Computed values

When WZrS5 (space group P1) is calculated with r2SCAN+rVV10, the ρ is 5.09 g/cm3, the decomposition energy (negative if stable) is 29 meV atom⁻¹ and the energy of cohesion is 5.44 eV atom⁻¹.
We ran r2SCAN on SrCuC (space group P-1) and found that its ρ is 4.86 g/cm3, its decomposition energy (negative if stable) is 44 meV atom⁻¹, its energy of cohesion is 4.51 eV atom⁻¹ and its total DOS at the Fermi energy is 0.22 per eV per atom.
We ran r2SCAN on W4Ge3 (space group P21/m) and found that its ρ is 11.63 g/cm3, its decomposition energy (negative if stable) is 119 meV atom⁻¹, its energy of cohesion is 6.10 eV atom⁻¹ and its total DOS at the Fermi energy is 0.25 per eV per atom.
When VSbO4Se (space group P21) is calculated with r2SCAN+U+rVV10, the ρ is 5.42 g/cm3 and the decomposition energy (negative if stable) is 53 meV atom⁻¹.
When B3C3N2 (space group P-4m2) is calculated with r2SCAN, the ρ is 3.33 g/cm3, the decomposition energy (negative if stable) is 190 meV atom⁻¹, the energy of cohesion is 6.89 eV atom⁻¹ and the total DOS at the Fermi energy is 0.07 per eV per atom.
We ran r2SCAN on Zr5B3 (space group P-6m2) and found that its ρ is 6.35 g/cm3, its decomposition energy (negative if stable) is 11 meV atom⁻¹, its energy of cohesion is 6.46 eV atom⁻¹ and its total DOS at the Fermi energy is 0.40 per eV per atom.
We ran r2SCAN on Mo7C2 (space group Cmcm) and found that its ρ is 9.48 g/cm3, its decomposition energy (negative if stable) is 124 meV atom⁻¹, its energy of cohesion is 6.04 eV atom⁻¹ and its total DOS at the Fermi energy is 0.50 per eV per atom.
We ran r2SCAN+U on NbMnO4 (space group I41md) and found that its ρ is 5.22 g/cm3 and its decomposition energy (negative if stable) is 24 meV atom⁻¹. In the lab, NbMnO4 (rutile, P42/mnm) shows a density of 5.02 g/cm³ (293 K, pycnometry).
When CoPd3Se4 (space group P42/m) is calculated with r2SCAN, the ρ is 7.39 g/cm3, the decomposition energy (negative if stable) is 82 meV atom⁻¹ and the energy of cohesion is 3.68 eV atom⁻¹.
When Zn2NiCo2Y (space group Cmmm) is calculated with r2SCAN, the ρ is 7.40 g/cm3, the decomposition energy (negative if stable) is 105 meV atom⁻¹, the energy of cohesion is 3.71 eV atom⁻¹ and the total DOS at the Fermi energy is 0.48 per eV per atom.
We ran r2SCAN on WVCoN4 (space group P3m1) and found that its ρ is 9.31 g/cm3, its decomposition energy (negative if stable) is 99 meV atom⁻¹ and its energy of cohesion is 5.71 eV atom⁻¹.
When CoTa2O7 (space group Pnma) is calculated with r2SCAN+U+rVV10, the ρ is 7.24 g/cm3 and the decomposition energy (negative if stable) is 155 meV atom⁻¹.